Computed values

| formula | space group | system | functional | remark | nearest-neighbour B–O distance, charge state -2 [angstrom] | displacement of B from the lattice site in charge state -2 [angstrom] |
|---|---|---|---|---|---|---|
| Aurivillius-phase strontium bismuth tantalum oxide | Cmc2₁ | boron replacing tantalum | DFT-r2SCAN | this charge state isn't settled | 1.36 | 1.24 |